Q: What does r²SCAN+rVV10 give for monoclinic LaYb3S6 (P2_1/m, #11)?
A: The mean Bader charge on lanthanum atoms is 1.91 e, the mean Bader charge on ytterbium atoms is 1.86 e and the mean Bader charge on sulfur atoms is -1.25 e.

Q: What does r²SCAN+U give for cubic Cu3Cr4O12 (Im-3, #204)?
A: The mean Bader charge on copper atoms is 1.29 e, the mean Bader charge on chromium atoms is 2.08 e and the mean Bader charge on oxygen atoms is -1.02 e.

Q: What does r2SCAN give for MgIn2Al (P4mm)?
A: The interband part of Im ε(ω) at a photon energy of 0.5 eV is 154, the interband part of Im ε(ω) at a photon energy of 0.75 eV is 118, the interband part of Im ε(ω) at a photon energy of 1 eV is 78, the interband part of Im ε(ω) at a photon energy of 1.25 eV is 59, the interband part of Im ε(ω) at a photon energy of 1.5 eV is 33 and the interband part of Im ε(ω) at a photon energy of 2 eV is 14.

Task: estimate the r2SCAN result for orthorhombic LuCu4Al (Cmmm, #65).
Answer: interband part of Im ε(ω) at a photon energy of 0.5 eV 69, interband part of Im ε(ω) at a photon energy of 0.75 eV 41, interband part of Im ε(ω) at a photon energy of 1 eV 25, interband part of Im ε(ω) at a photon energy of 1.25 eV 20, interband part of Im ε(ω) at a photon energy of 1.5 eV 13 and interband part of Im ε(ω) at a photon energy of 2 eV 6.3

Task: estimate the r2SCAN result for rhombohedral Mg8Ag6Al (R-3, #148).
Answer: optical dielectric constant (real part, 633 nm) -12 and imaginary part of the dielectric function at 633 nm 12

Q: What does r2SCAN give for rhombohedral Fe2Co3 (R-3m, #166)?
A: The unscreened plasma energy of the conduction electrons is 7.33 eV, the lowest bulk plasmon energy is 8.79 eV, the plasmonic quality factor −ε1/ε2 at 633 nm is 0.12, the solar absorptivity of the opaque material is 35 %, the light transmittance τv of a 10 nm layer is 29 % and the width of the photon-energy range with hyperbolic dispersion is 0.00 eV.

Q: What does r²SCAN+U give for monoclinic Sr2CoSbO6 (P2_1/c, #14)?
A: The largest local spin moment inside an integration sphere is 2.99 Bohr magnetons, the average spin splitting in the highest 1 eV of occupied states is 0.016 eV, the average spin splitting within 1 eV above the conduction band minimum is 0.001 eV and the energy of the lowest competing magnetic order relative to the lowest altermagnetic order is 5.7 meV per magnetic atom.

Task: estimate the r²SCAN+rVV10 result for C2H7N5O4 (P21/c).
Answer: calculated band gap 2.70 eV